Calculated properties

With LDA, we obtain for rhombohedral WMoCa₆O₁₂ [#148] (remark: doubtful: it includes the strain energy of another functional's geometry) an enthalpy of mixing ΔH_mix from the R3̄ end members Ca₃MoO₆ and Ca₃WO₆ of 1.230 meV/atom.